ordered Hf$_{0.5}$Ti$_{0.5}$C (P4/mmm), (110) surface plane, 8.9 Å slab / rev-vdW-DF2 (remark: doubtful: it includes the strain energy of another functional's geometry) / surface formation energy 1.96 J/m^2
lithium hexafluoroaurate (R$\bar{3}$), (10$\bar{1}$0) surface plane, 4.3 Å slab / PET-OMAD-S (machine-learned potential) / surface formation energy 0.48 J/m^2
ferroelectric orthorhombic zirconia, (100) surface plane, 10.5 Å slab / DFT (PBEsol) / surface formation energy 1.40 J/m^2 [experimental value: ZrO2 (amorphous): mean surface energy = 0.7 J/m² (surface enthalpy, derived from calorimetric data)]
PtNi$_{6}$ (C2/m), (100) surface plane, 9.9 Å slab / PET-OMat-S (machine-learned potential) / surface formation energy 2.39 J/m^2
Sr$_{3}$CrN$_{3}$ (P6$_{3}$/m), (0001) surface plane, 5.3 Å slab / SevenNet-0 (machine-learned potential) / surface formation energy 0.32 J/m^2
ordered LiMg$_{0.5}$Zn$_{0.5}$Ag$_{2}$ (R$\bar{3}$m), (10$\bar{1}$0) surface plane, 5.3 Å slab / DFT (PBE) / surface formation energy 0.80 J/m^2
CuNbO$_{3}$ (R$\bar{3}$c), (11$\bar{2}$0) surface plane, 7.7 Å slab / DFT (PBEsol) / surface formation energy 0.92 J/m^2
PtTe (R$\bar{3}$m), (10$\bar{1}$1) surface plane, 6.8 Å slab / DFT (PBE) (remark: doubtful: it includes the strain energy of another functional's geometry) / surface formation energy 0.54 J/m^2
YSc$_{2}$N$_{3}$ (Immm), (010) surface plane, 9.4 Å slab / SevenNet-0 (machine-learned potential) / surface formation energy 1.11 J/m^2
Fe$_{3}$CoPdNi (Amm2), (010) surface plane, 5.3 Å slab / r2SCAN+rVV10 (remark: doubtful: it includes the strain energy of another functional's geometry) / surface formation energy 2.52 J/m^2
CdAl$_{2}$HfO$_{6}$ (P$\bar{3}$m1), (11$\bar{2}$0) surface plane, 6.8 Å slab / MACE-MPA-0 (machine-learned potential) / surface formation energy 0.66 J/m^2
tantalum phosphide (I4$_{1}$md), (110) surface plane, 7.1 Å slab / DFT (PBE) / surface formation energy 2.30 J/m^2
Ti$_{2}$HgSn (Pmmm), (110) surface plane, 4.8 Å slab / PET-OMat-S (machine-learned potential) / surface formation energy 0.93 J/m^2
ordered Hf$_{0.5}$Zr$_{0.5}$ (P$\bar{6}$m2), (11$\bar{2}$0) surface plane, 6.3 Å slab / DFT (r2SCAN) (remark: doubtful: it includes the strain energy of another functional's geometry) / surface formation energy 1.89 J/m^2
dicalcium nitride (R$\bar{3}$m), (11$\bar{2}$0) surface plane, 3.6 Å slab / DFT (r2SCAN) / surface formation energy 0.70 J/m^2
BaNCSCl (P21/m), (010) surface, 4.6 Å film / DFT (PBEsol) / surface formation energy 0.21 J/m^2